{"formula": "C5H6N2S5", "sg": "P-1", "xc": "rVV10", "volume [A^3/atom]": 13.8}
{"formula": "Mg2SnZnO4", "sg": "P2/m", "case": "at 4 GPa", "xc": "MACE-MPA-0 (machine-learned potential)", "volume [A^3/atom]": 11.3}
{"formula": "C10H7Bi3", "sg": "P-1", "case": "constrained to the C10H7Sb3 lattice", "xc": "LDA", "remark": "doubtful", "directionally averaged hole effective mass (harmonic mean) [m0]": 1.160}
{"formula": "Ni3Pt4CoSi4", "sg": "Pm", "case": "+3% biaxial strain parallel to (001), zero out-of-plane strain", "xc": "PBEsol", "calculated band gap [eV]": 0.00}